Calculations on Ge2LaTc2 (C2/m) with r2SCAN yield a Drude plasma frequency calculated with r2SCAN of 2.31 eV, a r2SCAN resistivity of a square wire of width 8 nm at 300 K of 80.6 μΩ·cm, a phonon-limited resistivity at 77 K from the Ziman formula (r2SCAN) of 13.44 μΩ·cm, a Drude relaxation time at 300 K (r2SCAN) of 9.9 fs, a phonon-limited temperature coefficient of resistivity α (300 K) of 0.369 % per K and a resistivity ratio of the least conductive to the most conductive direction at the r2SCAN level of 6.72.

Calculations on Al2Lu3Ni6 (Im-3m) with r2SCAN yield a Drude plasma frequency calculated with r2SCAN of 2.44 eV, a r2SCAN resistivity of a square wire of width 8 nm at 300 K of 78.4 μΩ·cm, a phonon-limited resistivity at 77 K from the Ziman formula (r2SCAN) of 5.92 μΩ·cm, an electron mean free time in the Drude model at 300 K of 19.7 fs, a phonon-limited temperature coefficient of resistivity α (r2SCAN, 300 K) of 0.371 % per K and a resistivity ratio of the least conductive to the most conductive direction at the r2SCAN level of 1.00.